Calculations on the (100) surface of InAl2P2Sb (I-4m2) (6.2 Å film) with HSE06 yield a calculated Eg^dir of 1.008 eV.

Calculations on Ge_Al (site 2 of 3) in In5Al3As8 (Cm) (1 out of 6) with HSE06 (remark: doubtful: it includes the strain energy of another functional's geometry) yield a substitution energy of 1.91 eV.

With r²SCAN, we obtain for Ba2IrAl (R3m) a cell parameter a of 4.364 Å, a c lattice constant of 27.19 Å, a mass density of 5.487 g cm⁻³, a nearest-neighbor distance averaged over all atoms of 2.954 Å and an avg. distance from Al to its 3 NNs of 2.519 Å.

Calculations on a (001)-cut slab of VMo (~12 Å thick ({100} of the parent cubic lattice), outermost Mo replaced by Cr) with PBEsol+SOC (remark: doubtful) yield a magnetic moment per atom of 0.38 Bohr magnetons per atom.

Calculations on Ba2V3O9 (P21) with PBEsol+DMFT yield a maximum long-time d-shell magnetic moment in the paramagnetic phase of 0.993 μB and a largest equal-time local magnetic moment of any d shell of 1.578 μB.

With MS-B86bl, we obtain for the (100) surface of TiPdNiAu (I-4m2) (7.7 Å film) (remark: doubtful: it includes the strain energy of another functional's geometry) a surface energy per unit area of 2.09 J/m².

Calculations on HfNbSn(0 0 1) surface (I4/mmm) (film thickness 7.6 Å) with PBEsol yield a work function of 3.95 eV.

Calculations on ZrWN2 (P-6) with BEEF-vdW yield a heat of formation of -0.92 eV per atom.

Calculations on the (010) surface of Cu2SiS3 (Fdd2) (11.0 Å film) with r²SCAN yield an electron affinity (EA) of 4.40 eV.

Calculations on a sheet of InGaSeTe (P3m1) (3 layers) with r2SCAN+D3(BJ) yield an energy of cleavage of 0.28 J/m².

Calculations on Re_Ta in trirutile Ta2VO6 (1 out of 8) with r²SCAN (remark: not the ground state; doubtful: the run may have ended in a false, metastable or unconverged electronic or spin state) yield a mean dopant–neighbour distance over the 6 closest atoms of 2.030 Å.

With HSE06, we obtain for Co2PtRh12 (I4/m) a calculated E_gap of 0.00 eV.

Calculations on a (010) film of Sc3RhGaAl2Sn2 (about 12 Å thick ({10-10} on the underlying hexagonal axes), with Mg for the outermost Sc) with r²SCAN yield a near-Fermi-level density of states (DOS, window half-width ≈ 0.2 eV) of 0.407 states/eV per atom.

With HSE06, we obtain for In_Zn (5-fold site) in Sr2PdZn3Ga4 (C222) (1 out of 9) a substitution energy of -0.04 eV.

Calculations on Cu_Sc[0] in ScNi4Cu (F-43m) (24-atom supercell, referenced to the pure elements) with r²SCAN yield a formation energy of 3.23 eV.

Calculations on AgPd3Zn2Si4 (C2) with PBEsol yield a heat of formation of -0.26 eV per atom.

Calculations on a neutral C-on-N antisite (site 3 of 7) in Nb3Mo5CN7 (Pm) (32-atom cell, from the pure elements) with r2SCAN+D3(BJ)-ATM (remark: doubtful: it includes the strain energy of another functional's geometry) yield a formation energy of 1.00 eV.

With PET-MAD-S 1.6 (machine-learned potential), we obtain for Hg_In (next to 5 In and 6 Pd) in PdIn (C2/m) (1 out of 15) a substitution energy of 0.80 eV.

Calculations on Y3Ag2In(1 0 1) surface (P4/mmm) (film thickness 13.7 Å) with HSE06 yield a near-Fermi-level density of states (DOS, window half-width ≈ 0.2 eV) of 0.568 states/eV per atom.

Calculations on a 2D form of Hf3S2SeTe3 (P31m) (2 ML) with r2SCAN+D3(BJ) yield a nearest-neighbor distance averaged over all atoms of 2.666 Å, a thickness excluding van der Waals radii of 9.780 Å and an average layer-to-layer distance of 6.458 Å.

With HSE06, we obtain for VRuTe3 (R-3) a calculated E_gap of 0.00 eV.

With r²SCAN, we obtain for Ca3Mg2Ga4 (C2/m) a near-Fermi-level density of states (DOS, window half-width ≈ 0.4 eV) of 0.445 states/eV per atom.

Calculations on In substituting for Cd in CdZn3Se2Te2 (P3m1) (1 in 4) with SevenNet-0 (machine-learned potential) yield a substitution energy of 0.05 eV.

With LDA, we obtain for Si_Ge[0] (6-fold site) in ZrNi3Ge2Si2 (Pm) (32-atom supercell) a near-Fermi-level density of states (DOS, window half-width ≈ 0.4 eV) of 0.428 states/eV per atom.